{"compound": "polar orthorhombic (Pca21) HfO2 with La on 6.25% of the cation sites and Mo on 3.12% of the cation sites", "system": "stress-free, one quasi-random Hf29La2MoO64 cell, single domain, axis 1 the long one and 3 along the polarization as counted from fluorite", "method": "LDA", "remark": "not checked against measurements", "elastic constant C11 [GPa]": 378, "elastic constant C22 [GPa]": 394, "elastic constant C33 [GPa]": 373, "elastic constant C23 [GPa]": 138, "elastic constant C13 [GPa]": 124, "elastic constant C12 [GPa]": 158}
{"compound": "Mg-doped polar orthorhombic ZrO2 (Pca2₁) with Mg on 3.12% of cation sites and charge-compensating vacancies on 1.56% of O sites", "system": "coherently strained (001) film, -2% biaxial, disorder represented by one Zr31MgO63 quasirandom cell, single ferroelectric domain, 1-axis long, 3-axis parallel to the fluorite-referenced polarization", "method": "LDA", "remark": "not checked against measurements", "elastic constant C11 [GPa]": 430, "elastic constant C22 [GPa]": 389, "elastic constant C33 [GPa]": 412, "elastic constant C23 [GPa]": 154, "elastic constant C13 [GPa]": 148, "elastic constant C12 [GPa]": 208}
{"compound": "wurtzite AlN with Mg on 16.7% of the cation sites and Hf on 16.7% of the cation sites", "system": "(0001) film at -3% biaxial strain, one quasi-random Al32Mg8Hf8N48 cell, single domain", "method": "r2SCAN", "remark": "not checked against measurements", "elastic constant C11 [GPa]": 344, "elastic constant C12 [GPa]": 162, "elastic constant C13 [GPa]": 122, "elastic constant C33 [GPa]": 312, "elastic constant C44 [GPa]": 81}
{"compound": "polar orthorhombic (Pca21) ZrO2 with Si on 6.25% of the cation sites", "system": "coherently strained (111) film, -1% biaxial, disorder represented by one Zr30Si2O64 quasirandom cell, single ferroelectric domain, 1-axis long, 3-axis parallel to the fluorite-referenced polarization", "method": "r2SCAN", "remark": "not checked against measurements; the polar phase is strongly distorted", "elastic constant C11 [GPa]": 300, "elastic constant C22 [GPa]": 372, "elastic constant C33 [GPa]": 380, "elastic constant C23 [GPa]": 132, "elastic constant C13 [GPa]": 97, "elastic constant C12 [GPa]": 118}
{"compound": "wurtzite AlN doped with 8.33% In on the cation sites", "system": "(0001) monodomain film, in-plane biaxial strain -2%, a single quasi-random Al44In4N48 configuration", "method": "LDA", "remark": "not checked against measurements", "elastic constant C11 [GPa]": 410, "elastic constant C12 [GPa]": 169, "elastic constant C13 [GPa]": 116, "elastic constant C33 [GPa]": 419, "elastic constant C44 [GPa]": 99}
{"compound": "wurtzite GaN doped with 16.7% La on the cation sites", "system": "σ = 0, monodomain, single SQS configuration, Ga40La8N48", "method": "PBEsol", "remark": "not checked against measurements", "elastic constant C11 [GPa]": 248, "elastic constant C12 [GPa]": 121, "elastic constant C13 [GPa]": 100, "elastic constant C33 [GPa]": 269, "elastic constant C44 [GPa]": 62}
{"compound": "wurtzite ZnS doped with 16.7% Ca on the cation sites", "system": "σ = 0, monodomain, single SQS configuration, Zn40Ca8S48", "method": "LDA", "remark": "not checked against measurements", "elastic constant C11 [GPa]": 96, "elastic constant C12 [GPa]": 55, "elastic constant C13 [GPa]": 47, "elastic constant C33 [GPa]": 80, "elastic constant C44 [GPa]": 21}
{"compound": "aluminum-doped wurtzite ZnO (12.5% of the cation sites) with 6.25% compensating cation vacancies", "system": "σ = 0, monodomain, single SQS configuration, Zn39Al6O48", "method": "HSE06", "remark": "not checked against measurements", "elastic constant C11 [GPa]": 193, "elastic constant C12 [GPa]": 103, "elastic constant C13 [GPa]": 88, "elastic constant C33 [GPa]": 189, "elastic constant C44 [GPa]": 43}
{"compound": "wurtzite Ga0.75Sc0.25N with La on 12.5% of the cation sites", "system": "stress-free, one quasi-random Ga30Sc12La6N48 cell, single domain", "method": "HSE06", "remark": "not checked against measurements", "elastic constant C11 [GPa]": 232, "elastic constant C12 [GPa]": 126, "elastic constant C13 [GPa]": 110, "elastic constant C33 [GPa]": 212, "elastic constant C44 [GPa]": 67}
{"compound": "polar orthorhombic (space group No. 29) ZrO2 co-substituted with Gd (6.25% of cation sites) and Ti (3.12% of cation sites) plus compensating O-site vacancies (1.56% of O sites)", "system": "fully relaxed, one Zr29Gd2TiO63 special quasirandom structure (SQS), single-domain, x_1 along the long axis and x_3 along P, with P referenced to fluorite", "method": "HSE06", "remark": "not checked against measurements", "elastic constant C11 [GPa]": 266, "elastic constant C22 [GPa]": 359, "elastic constant C33 [GPa]": 365, "elastic constant C23 [GPa]": 106, "elastic constant C13 [GPa]": 65, "elastic constant C12 [GPa]": 90}
{"compound": "wurtzite GaN co-doped with Ca (8.33% of cation sites) and Hf (8.33% of cation sites)", "system": "(0001) monodomain film, in-plane biaxial strain 0%, a single quasi-random Ga40Ca4Hf4N48 configuration", "method": "r2SCAN", "remark": "not checked against measurements", "elastic constant C11 [GPa]": 297, "elastic constant C12 [GPa]": 130, "elastic constant C13 [GPa]": 106, "elastic constant C33 [GPa]": 297, "elastic constant C44 [GPa]": 81}
{"compound": "Zn-doped polar orthorhombic Hf0.5Zr0.5O2 (Pca2₁) with Zn on 3.12% of cation sites and charge-compensating vacancies on 1.56% of O sites", "system": "coherently strained (001) film, -2% biaxial, disorder represented by one Zr16Hf15ZnO63 quasirandom cell, single ferroelectric domain, 1-axis long, 3-axis parallel to the fluorite-referenced polarization", "method": "PBEsol", "remark": "not checked against measurements", "elastic constant C11 [GPa]": 417, "elastic constant C22 [GPa]": 375, "elastic constant C33 [GPa]": 398, "elastic constant C23 [GPa]": 146, "elastic constant C13 [GPa]": 136, "elastic constant C12 [GPa]": 186}
{"compound": "wurtzite GaN doped with 33.3% Y on the cation sites", "system": "σ = 0, monodomain, single SQS configuration, Ga32Y16N48", "method": "r2SCAN+rVV10", "remark": "not checked against measurements", "elastic constant C11 [GPa]": 234, "elastic constant C12 [GPa]": 129, "elastic constant C13 [GPa]": 118, "elastic constant C33 [GPa]": 216, "elastic constant C44 [GPa]": 62}
{"compound": "wurtzite Al0.75Sc0.25N with Ga on 8.33% of the cation sites", "system": "(0001) film at -1% biaxial strain, one quasi-random Al32Sc12Ga4N48 cell, single domain", "method": "r2SCAN", "remark": "not checked against measurements", "elastic constant C11 [GPa]": 339, "elastic constant C12 [GPa]": 154, "elastic constant C13 [GPa]": 128, "elastic constant C33 [GPa]": 282, "elastic constant C44 [GPa]": 97}
{"compound": "wurtzite AlN co-doped with Li (4.17% of cation sites) and Si (8.33% of cation sites)", "system": "σ = 0, monodomain, single SQS configuration, Al42Si4Li2N48", "method": "r2SCAN", "remark": "not checked against measurements", "elastic constant C11 [GPa]": 393, "elastic constant C12 [GPa]": 131, "elastic constant C13 [GPa]": 102, "elastic constant C33 [GPa]": 374, "elastic constant C44 [GPa]": 121}
{"compound": "polar orthorhombic (space group No. 29) ZrO2 co-substituted with La (6.25% of cation sites) and Ge (3.12% of cation sites) plus compensating O-site vacancies (1.56% of O sites)", "system": "fully relaxed, one Zr29La2GeO63 special quasirandom structure (SQS), single-domain, x_1 along the long axis and x_3 along P, with P referenced to fluorite", "method": "PBEsol", "remark": "not checked against measurements", "elastic constant C11 [GPa]": 319, "elastic constant C22 [GPa]": 358, "elastic constant C33 [GPa]": 359, "elastic constant C23 [GPa]": 128, "elastic constant C13 [GPa]": 114, "elastic constant C12 [GPa]": 130}